Calculated properties

SnSi11 [No. 8] was studied in LAK, where its hole effective mass mh* harmonically averaged over directions equals 0.329 m₀. CaZrO3 [No. 8] (ε_biax = -0.8% in the (010) plane) was studied in DFT (PBE) (remark: doubtful), where its hole effective mass mh* harmonically averaged over directions equals 2.557 m₀. ZrTiN2O [No. 9] was studied in r2SCAN meta-GGA, where its hole effective mass mh* harmonically averaged over directions equals 1.497 m₀. Within DFT (PBEsol), Zr2GeSiO8 [No. 143] (+1.5% [11-20] uniaxial strain) is found to have a hole effective mass mh* harmonically averaged over directions of 2.268 m₀, a strain energy Es of 0.657 meV atom⁻¹ and a uniaxial stress (tension positive) of 0.701 GPa. Within DFT (PBEsol), LaScO3 [No. 156] is found to have a hole effective mass mh* harmonically averaged over directions of 1.982 m₀. Within DFT (PBE), defect chalcopyrite CdGa2Te4 is found to have a hole effective mass mh* harmonically averaged over directions of 0.217 m₀. ordered Hf0.5Zr0.5O2 [No. 115] (pressure: 2 GPa) was studied in rev-vdW-DF2 (remark: doubtful), where its hole effective mass mh* harmonically averaged over directions equals 1.576 m₀. Within rev-vdW-DF2, WMoS2Se2 [No. 6] (ε_biax = +3% in the (001) plane) is found to have a hole effective mass mh* harmonically averaged over directions of 0.697 m₀, a strain energy Es of 24.43 meV atom⁻¹ and an average in-plane stress (tensile positive) of 6.652 GPa. Ba2ZrSnO6 [C2/m] (on the lattice of Pb2ZrSnO6) was studied in DFT (PBEsol) (remark: doubtful), where its hole effective mass mh* harmonically averaged over directions equals 1.148 m₀. Within DFT-LDA, CuBiSCl2 [No. 63] (-2% [100] uniaxial strain) (remark: doubtful) is found to have a hole effective mass mh* harmonically averaged over directions of 0.983 m₀. CuAuRe2O8 [No. 82] was studied in DFT (PBEsol) (remark: doubtful), where its hole effective mass mh* harmonically averaged over directions equals 2.737 m₀. ordered Ge1.5Si1.5N4 [No. 6] (+2% [001] uniaxial strain) was studied in DFT (PBE) (remark: doubtful), where its hole effective mass mh* harmonically averaged over directions equals 1.562 m₀. Within DFT (PBEsol), pyrochlore La2Ti2O7 [No. 227] is found to have a hole effective mass mh* harmonically averaged over directions of 0.648 m₀. Within DFT (PBE), α-NaVO3 (ε_biax = -1% in the (001) plane) (remark: doubtful) is found to have a hole effective mass mh* harmonically averaged over directions of 4.828 m₀. Within DFT (PBE), GaNbO4 [Pmc21] is found to have a hole effective mass mh* harmonically averaged over directions of 3.753 m₀. Within PBE+D3, MgZnPI [P3m1] is found to have a hole effective mass mh* harmonically averaged over directions of 0.523 m₀. Within DFT-LDA, NaPbZrNbO6 [No. 216] (remark: doubtful) is found to have a hole effective mass mh* harmonically averaged over directions of 1.650 m₀. GeSi3O8 [P3] (-1% biaxial strain in the (0001) plane) was studied in DFT (PBEsol), where its hole effective mass mh* harmonically averaged over directions equals 1.784 m₀. Within DFT (PBEsol), Ge7C5 [No. 146] is found to have a hole effective mass mh* harmonically averaged over directions of 0.287 m₀. HfSiO4 [No. 216] was studied in r2SCAN meta-GGA (remark: doubtful), where its hole effective mass mh* harmonically averaged over directions equals 1.969 m₀. Within DFT-LDA, Sr3SO6 [No. 63] (pressure: 2 GPa) (remark: doubtful) is found to have a hole effective mass mh* harmonically averaged over directions of 1.382 m₀. Within PBE+D3, BiSb3S6 [No. 8] is found to have a hole effective mass mh* harmonically averaged over directions of 0.307 m₀. TaVNb2O10 [No. 8] (pressure: 2.5 GPa) was studied in vdW-DF-cx (remark: doubtful: the cells may differ in a second way, such as a distortion that only some of them made, so their differences needn't come from the stated change), where its hole effective mass mh* harmonically averaged over directions equals 2.294 m₀. Hf2ZrTiO8 [No. 25] (pressure: 5 GPa) was studied in DFT (PBE) (remark: doubtful: the differences between the cells may be largely numerical noise or rounding), where its hole effective mass mh* harmonically averaged over directions equals 1.195 m₀. B2NP [P-6m2] was studied in DFT-LDA, where its hole effective mass mh* harmonically averaged over directions equals 0.080 m₀. ordered Sc0.5Al0.5N [No. 12] was studied in DFT (PBEsol), where its hole effective mass mh* harmonically averaged over directions equals 0.411 m₀. Within DFT (PBEsol), HfZr2MoO8 [No. 25] is found to have a hole effective mass mh* harmonically averaged over directions of 2.288 m₀. Within LDA (VWN), GeBi3SbTe7 [No. 156] (pressure: 2 GPa) (remark: doubtful: the gap is so narrow that the bands may be inverted) is found to have a hole effective mass mh* harmonically averaged over directions of 0.041 m₀. Within PBEsol+D3(BJ), Ga2SeS [P63mc] (-1.5% biaxial strain in the (0001) plane, other dimensions held) is found to have a hole effective mass mh* harmonically averaged over directions of 0.301 m₀, a strain energy Es of 4.933 meV atom⁻¹ and an average in-plane stress (tensile positive) of -2.260 GPa. Ba2ZrPbO6 [No. 123] was studied in RPBE (remark: doubtful), where its hole effective mass mh* harmonically averaged over directions equals 1.543 m₀. Within DFT (PBEsol), Sr2CaMoO6 [No. 225] (pressure: 3 GPa) (remark: doubtful) is found to have a hole effective mass mh* harmonically averaged over directions of 1.560 m₀. Within WC, CaCl2 [P42/mnm] (at 6 GPa) is found to have a hole effective mass mh* harmonically averaged over directions of 1.818 m₀.